Q: What does AM05 give for Nb4AlGaC2 (P-6m2, no. 187) (m/n superlattice, m = 1, n = 1)?
A: The electronic DOS in a window of about ±0.4 eV centered on the Fermi energy is 0.398 states/eV per atom.

Task: estimate the PBEsol result for Ru2ZnGe (P4/mmm, no. 123).
Answer: electronic DOS in a window of about ±0.4 eV centered on the Fermi energy 0.899 states/eV per atom

Task: estimate the PBEsol result for BeFeCoSi (F-43m) (remark: doubtful).
Answer: electronic DOS in a window of about ±0.4 eV centered on the Fermi energy 0.545 states/eV per atom

Q: What does rVV10 give for LiInAu2B4C4 (P-3m1, no. 164) (m/n superlattice, m = 1, n = 1)?
A: The electronic DOS in a window of about ±0.4 eV centered on the Fermi energy is 0.304 states/eV per atom.

Task: estimate the WC result for Sr2ScReO6 (Fm-3m, no. 225).
Answer: electronic DOS in a window of about ±0.4 eV centered on the Fermi energy 0.390 states/eV per atom

Q: What does LDA give for CrFe (Pm-3m) (1 + 1 superlattice)?
A: The electronic DOS in a window of about ±0.4 eV centered on the Fermi energy is 1.593 states/eV per atom, the spin polarization near the Fermi level is 55.10 % and the highest spin moment of any atom is 1.139 μ_B.

Task: estimate the r2SCAN result for AgCu3Ni2AlSn (Pmm2, no. 25) (m/n superlattice, m = 1, n = 1).
Answer: electronic DOS in a window of about ±0.4 eV centered on the Fermi energy 0.446 states/eV per atom

Task: estimate the RPBE+SOC result for BAlSb2 (P3m1, no. 156).
Answer: electronic DOS in a window of about ±0.4 eV centered on the Fermi energy 0.121 states/eV per atom